niobium diffusion in the Rh lattice | r2SCAN (remark: this method missed its lab check) | Em(Nb_Rh–V_Rh) 1.98 eV